First-principles data

r2SCAN+U run on AgFeIn4O8 (F-43m) finished: formation energy per atom = -1.55 eV atom⁻¹
r²SCAN run on CsRbCaBr2Cl2 (Cmcm) finished: formation energy per atom = -2.36 eV atom⁻¹
HSE06+D3 run on ZrSe4 (Cmmm) finished: formation energy per atom = -0.54 eV atom⁻¹
r2SCAN+U run on Li2MnSiO4 (P21) finished: formation energy per atom = -2.61 eV atom⁻¹
r2SCAN+rVV10 run on MgSn2F6 (C2) finished: formation energy per atom = -2.86 eV atom⁻¹
GGA-PBE run on Na3NbSe4 (R3c) finished: formation energy per atom = -0.97 eV atom⁻¹
r²SCAN run on half-Heusler LaPtBi (F-43m) finished: formation energy per atom = -1.17 eV atom⁻¹
HSE run on MnTiI2Cl2 (P-3m1) finished: formation energy per atom = -1.33 eV atom⁻¹